DFT results

r2SCAN+rVV10 run on α-cristobalite SiO2(101) with 4.9 single silanols per nm², band of the antisymmetric C-H stretch of CH3 bonded to N (the higher in wavenumber of 2 such; 2 modes per cell) at the reacting site after the step O-H* + SiMe2(NMe2)2 → O-SiMe2(NMe2)* + HNMe2, 1.6 nm² cell (remark: such values missed their lab check in r2SCAN+rVV10; the product may have lower forms) finished: harmonic wavenumber of the band's lowest mode = 3106 cm-1, harmonic wavenumber of the band's highest mode = 3115 cm-1
r2SCAN+rVV10 run on otherwise H-covered Si(110), band of the bend of SiH bonded to Ge and two Si (2 modes per cell) at the reacting site after the step Si2H6(g) → Si2H5* + H* (at two bonded surface atoms (bare Ge and bare Ge)), 1.3 nm² cell (remark: the product may have lower forms) finished: harmonic wavenumber of the band's lowest mode = 627 cm-1, harmonic wavenumber of the band's highest mode = 632 cm-1